Computed values

With mBEEF, we obtain for the (100) surface of LaIrPtSi₂ (P4/nmm) (8.4 Å thick film) a computed band gap of 0.00 eV.

With PBEsol, we obtain for the (010) surface of MnCr2TeO8 (Cmmm) (9.6 Å film) (remark: not the ground state) a work function of 5.93 eV.

Calculations on Sc₂MnAgC (P4/mmm) with WC (remark: not the ground state) yield a density of states within about 0.4 eV of the Fermi level of 0.769 states/eV per atom, a spin polarisation near the Fermi level of -24.88 % and a largest spin moment on one atom of 2.632 μB.

Calculations on the (110) surface of MgTi₄Rh₅ (P4/mmm) (6.6 Å thick film) with r2SCAN+SOC yield a work function of 4.38 eV.

With r2SCAN, we obtain for Si substituting for P in Fe2P2O7 (C2/m) (1 in 6) a net spin moment of the cell of 25 μB and a largest spin moment on one atom of 3.733 μB.

With HSE06, we obtain for the (100) surface of SrAg₂GaS₄ (I4̄2m) (6.7 Å thick film) a computed band gap of 0.00 eV.

Calculations on the (100) surface of Co₂Ge₃O₈ (C2/m) (9.5 Å thick film) with PBEsol+DMFT yield a largest lasting moment of a d shell in the paramagnet of 2.912 μB and a largest instantaneous moment of a d shell of 2.929 μB.

Calculations on TaNO (I4₁md) with r2SCAN yield an elastic constant C44 of 49.72 GPa, a Poisson's ratio (Hill average) of 0.349, a longitudinal speed of sound in a polycrystal of 6.018 km/s, a transverse speed of sound in a polycrystal of 2.895 km/s and an elastic Debye temperature of 410.5 K.

With GFN1-xTB (tight binding), we obtain for In replacing Si (site 4 of 7) in MoSi₇C₈ (P3m1) (doped with 4.76% indium) a density of states within about 0.4 eV of the Fermi level of 0.296 states/eV per atom.

With HSE06, we obtain for the (11-20) surface of V2SiN2S2 (P-6m2) (6.0 Å film) (remark: doubtful) a computed band gap of 0.67 eV.

Calculations on Ruddlesden–Popper Cs₂PbCl₂I₂ with optB88-vdW yield a volume of 42.3 Å³/atom.

With PET-MAD-S 1.6 (machine-learned potential), we obtain for Pd₇Sn₄Pb₄ (Pm) a bulk modulus of 81 GPa.

With HSE06, we obtain for W substituting for Sn in Ca2SnO4 (Pbam) (1 in 4) (remark: doubtful: the moment doesn't fit the electron count, so bands are partly filled on this k-mesh) a computed widest gap near the Fermi level of 2.643 eV, a computed gap between filled and empty levels of 0.000 eV, a net spin moment of the cell of 1 μB and a largest spin moment on one atom of 0.927 μB. As measured, undoped Ca2SnO4 (Pbam) has a band gap of 5.05 eV.

Calculations on a 2D sheet of TiSnTaS₆ (Cm) (2 ML) with BEEF-vdW yield a work function of 5.88 eV.

With BEEF-vdW, we obtain for a neutral missing Ni atom (site 1 of 2) in RhCo₂Ni₃Al₆ (P4/mmm) (48-atom host supercell) a density of states within about 0.4 eV of the Fermi level of 0.441 states/eV per atom, a spin polarisation near the Fermi level of 6.98 %, a net spin moment of the cell of 4.511 μB and a largest spin moment on one atom of 0.573 μB.

Calculations on a neutral Au-on-Sn antisite in Sr3Au2Sn2 (C2/m) (28-atom cell) with r2SCAN yield a largest shift of a host atom of 0.114 Å.